Within HSE06 on r²SCAN geometries, an In atom (bonded to 4 O at 2.02 to 2.09 Å) in amorphous InGaZnO4 of low density (4.75 g/cm³) (defect-free, quenched sample 8) (remark: such values missed their lab check, which had only other elements; a learned potential made the glass) is found to have a ¹¹⁵In quadrupolar coupling constant C_Q of -231 MHz.